InCuSb2 (P2/m) (on the lattice of InAuSb2) was studied in DFT-PBEsol (remark: doubtful), where its avg. Fermi velocity v_F equals 7.251 10⁵ m/s.